| formula | space group | method | result |
|---|---|---|---|
| La3Al5S12 | Ia-3d, #230 | DFT-r2SCAN | elastic constant (C11) 124 GPa; elastic constant (C12) 57.6 GPa; elastic constant (C44) 41.6 GPa |
| GaO | Immm, #71 | DFT-r2SCAN | elastic constant (C44) 54.9 GPa; elastic constant (C55) 38.3 GPa; elastic constant (C66) 128 GPa |